DFT results

## α-cristobalite SiO2(101) with OSiMe3 and OH coverages of 2.4 and 2.4 nm⁻², surface C atom (bonded to 3 H, and to Si of the adsorbate; 1.0 Å below the adsorbate-free surface's top heavy atom) beside reacted SiH2 (turned into CH5Si (with CH3 from the slab, on Si)), coverage 0.61 per nm²
r²SCAN+rVV10 results
remark: one of several forms of this termination; other products may be lower
C–H bond length: 1.09 angstrom
length of the C-Si bond to the adsorbed species: 1.88 angstrom

## F/a-HfO2 at 6.7 F atoms nm⁻², C atom (bonded to 3 H and C) of intact adsorbed EtSH, coverage 0.84 per nm²
r²SCAN+rVV10 results
remark: one small patch, and a learned potential made the glass; the surface is metastable, as it has a lower form
C–H bond length: 1.09 angstrom
C-C bond distance: 1.52 angstrom
height relative to the topmost heavy atom of the surface before adsorption: 0.5 angstrom

## hydroxylated rutile SnO2(110), with 4.7 terminal OH and 4.7 bridging OH per nm², C atom (in CH4InO; bonded to 3 H and In) of the adsorbed product of the step O-InMe2* + H2O → O-InMe(OH)* + CH4 (earlier: InMe3 binds at O-H and loses Me as CH4), coverage 0.78 per nm²
r²SCAN+rVV10 results
remark: the product may have lower forms
C–H bond length: 1.09 angstrom
C–In bond length: 2.13 angstrom
height relative to the topmost heavy atom of the surface before adsorption: 2.6 angstrom

## hydroxyl-covered (0001) face of alpha-Al2O3 bearing 15.3 bridged OH groups per square nanometre, C atom (in a molecule with no bond to the surface; bonded to 2 H and 2 C; one of 2 alike) of intact adsorbed BuNH2, coverage 0.73 per nm²
r²SCAN+rVV10 results
C–H bond length: 1.10 angstrom
C-C bond length (min): 1.52 angstrom
longest C-C bond distance: 1.53 angstrom
height relative to the topmost heavy atom of the surface before adsorption: 3.2 angstrom